{"compound": "NbC(100) grown on AlInP2(112) [zincblende (110)]", "method": "r2SCAN+rVV10", "remark": "this method failed a lab check: work of separation", "interface separation energy [J m⁻²]": 0.89}
{"compound": "TiS3(001)/AgScSe2(10-10) heterojunction", "method": "r2SCAN+rVV10 with HSE06 band edges", "valence band offset (TiS3 relative to AgScSe2) [eV]": -0.07, "conduction band offset (TiS3 relative to AgScSe2) [eV]": -0.33}
{"compound": "Si(100)–TiSi interface, with interfacial Se", "method": "r2SCAN with HSE06 band edges", "remark": "this method failed its lab check", "n-type Schottky barrier height [eV]": 0.35, "p-type Schottky barrier height [eV]": 0.77}
{"compound": "orthorhombic perovskite BaTiO3(010) grown on RuIn3(101)", "method": "r2SCAN+rVV10", "interface separation energy [J m⁻²]": 0.85, "shortest interfacial contact distance [Å]": 2.20, "interfacial dipole energy [eV]": -0.89}
{"compound": "AlF3(01−12) covered by Ru(0001)", "method": "r2SCAN+rVV10", "vertical distance across the interface [Å]": 2.09}
{"compound": "P63/mcm Sc5Si3(0001) on P63/mmc La(0001)", "method": "r2SCAN+rVV10", "interface separation energy [J m⁻²]": 2.17, "shortest interfacial contact distance [Å]": 2.99, "ΔΦ (Sc5Si3 relative to La) [eV]": 0.87}
{"compound": "Fddd InOF(101) on Imma Zn2SnO4(100) [spinel (110)]", "method": "r2SCAN+rVV10", "interface separation energy [J m⁻²]": 1.61, "shortest interfacial contact distance [Å]": 1.98, "interfacial dipole energy [eV]": 0.58}
{"compound": "c-BN(110)–Hf2Pd interface", "method": "r2SCAN", "energy per unit interface area [J m⁻²]": 2.32}
{"compound": "HfW2(100) grown on Gd3BiO3(100)", "method": "r2SCAN+rVV10", "shortest interfacial contact distance [Å]": 2.01, "interfacial dipole energy [eV]": 1.39}
{"compound": "PbS(110)/YAlO3(100) heterojunction", "method": "r2SCAN+rVV10 with HSE06 band edges", "valence band offset (PbS relative to YAlO3) [eV]": 3.23}
{"compound": "Fm-3m ZrO2(110), distorted by relaxation, on Fm-3m Au(110)", "method": "r2SCAN+rVV10", "remark": "this method missed its lab check", "bulk static εr of the film material along the surface normal": 37.8, "optical dielectric constant of the film's bulk crystal along the film normal": 5.33}
{"compound": "I-42d ZnGeAs2(110) on P-4m2 AlInP2(112) [zincblende (110)], fit 2", "method": "r2SCAN+rVV10", "interface separation work (W_sep) [J m⁻²]": 1.78, "shortest interfacial contact distance [Å]": 2.33, "dipole at the interface [eV]": 0.14}
{"compound": "LaAlO3(11−20) covered by Al(111)", "method": "r2SCAN+rVV10 with HSE06 band edges", "n-type Schottky barrier height [eV]": 1.07}
{"compound": "SnTe(100) grown on PrOBr(001)", "method": "r2SCAN+rVV10", "interface separation energy [J m⁻²]": 0.23, "shortest interfacial contact distance [Å]": 3.64, "interfacial dipole energy [eV]": 0.12}
{"compound": "P21/m HfSe3(001) on Pn-3m SiC2N4(110)", "method": "r2SCAN+rVV10 with HSE06 band edges", "valence band offset (HfSe3 relative to SiC2N4) [eV]": 1.92, "conduction band offset (HfSe3 relative to SiC2N4) [eV]": -2.81}
{"compound": "Pnma SrCaSi(100) on F-43m BP(110)", "method": "r2SCAN+rVV10 with HSE06 band edges", "valence band offset (SrCaSi relative to BP) [eV]": 1.14, "conduction band offset (SrCaSi relative to BP) [eV]": 0.04}
{"compound": "As(0001) grown on Ti3AlC2(0001)", "method": "r2SCAN+rVV10", "interface separation energy [J m⁻²]": 2.31, "shortest interfacial contact distance [Å]": 2.49, "ΔΦ (As relative to Ti3AlC2) [eV]": -0.53}
{"compound": "CaZrO3(001) covered by Pd(111)", "method": "r2SCAN+rVV10", "vertical distance across the interface [Å]": 1.91}
{"compound": "PtSe2(0001) grown on V(111)", "method": "r2SCAN+rVV10", "interface separation energy [J m⁻²]": 2.52, "shortest interfacial contact distance [Å]": 2.38, "ΔΦ (PtSe2 relative to V) [eV]": 1.04}
{"compound": "TiAlN2(001) [rock salt (100)] grown on ZnSnAs2(100)", "method": "r2SCAN+rVV10", "remark": "this method failed a lab check: work of separation", "interface separation energy [J m⁻²]": 1.63}
{"compound": "Ca3GeO(001)/RuSb2(110) heterojunction", "method": "r2SCAN+rVV10 with HSE06 band edges", "valence band offset (Ca3GeO relative to RuSb2) [eV]": 0.94, "conduction band offset (Ca3GeO relative to RuSb2) [eV]": 1.02}
{"compound": "R-3m KPrTe2(10-14) on Pnma CaSc2O4(001)", "method": "r2SCAN+rVV10", "interface separation energy [J m⁻²]": 1.02, "shortest interfacial contact distance [Å]": 2.36, "interfacial dipole energy [eV]": 1.13}
{"compound": "amorphous In0.6Y0.4O0.91N0.39/GaAs gate stack", "method": "r2SCAN with hybrid band edges", "remark": "a learned potential made the glass; this method failed its lab check", "conduction-band offset ΔEc (barrier for electrons) [eV]": -0.629, "valence-band offset ΔEv (barrier for holes) [eV]": 1.632}
{"compound": "Zn3P2(101) grown on YSF(0001)", "method": "r2SCAN+rVV10", "interface separation energy [J m⁻²]": 0.66, "shortest interfacial contact distance [Å]": 1.97, "interfacial dipole energy [eV]": -0.74}
{"compound": "HfTe5(010) grown on Zn3Mo2O9(001)", "method": "r2SCAN+rVV10", "remark": "this method failed a lab check: work of separation", "interface separation energy [J m⁻²]": 0.24}
{"compound": "P-4m2 HgCdTe2(100) [zincblende (110)] on Pbam Bi2Al4O9(100)", "method": "r2SCAN+rVV10", "interface separation energy [J m⁻²]": 0.15, "shortest interfacial contact distance [Å]": 3.40, "interfacial dipole energy [eV]": 0.03}
{"compound": "BiScO3/Ba0.5Sr0.5HfO3 on BaZr0.5Ti0.5O3(001)", "method": "a dielectric-dependent hybrid + spin-orbit coupling", "valence band offset (BiScO3 relative to Ba0.5Sr0.5HfO3) [eV]": 1.033, "calculated band gap Eg of BiScO3 [eV]": 3.434, "calculated band gap Eg of Ba0.5Sr0.5HfO3 [eV]": 5.967}
{"compound": "CuInSe2(110)/CdGeAs2(110) heterojunction", "method": "HSE06", "remark": "not checked against measurements", "valence band offset (CuInSe2 relative to CdGeAs2) [eV]": -0.25, "conduction band offset (CuInSe2 relative to CdGeAs2) [eV]": 0.04}
{"compound": "Si(110)–NbIr interface", "method": "r2SCAN", "energy per unit interface area [J m⁻²]": 0.00}
{"compound": "AlSb/Cd0.8125Hg0.1875Se interface on GaSb(110)", "method": "HSE06 + spin-orbit coupling", "remark": "this method failed a lab check: barrier for electrons", "conduction band offset (Cd0.8125Hg0.1875Se relative to AlSb) [eV]": -1.374}
{"compound": "Si3Ge(112) [diamond structure (110)] with a Ta2AlC(0001) overlayer", "method": "r2SCAN+rVV10 with HSE06 band edges", "remark": "this method failed a lab check: a barrier's change between two metals on one substrate", "n-type Schottky barrier height [eV]": 0.32, "p-type Schottky barrier height [eV]": 0.51}
{"compound": "GaSb0.5As0.5/Al0.1875In0.8125As interface on Al0.1875In0.8125As(001)", "method": "HSE06 + spin-orbit coupling", "conduction band offset (Al0.1875In0.8125As relative to GaSb0.5As0.5) [eV]": -0.287, "valence band offset (GaSb0.5As0.5 relative to Al0.1875In0.8125As) [eV]": 0.517, "calculated band gap Eg of GaSb0.5As0.5 [eV]": 0.486, "calculated band gap Eg of Al0.1875In0.8125As [eV]": 0.717}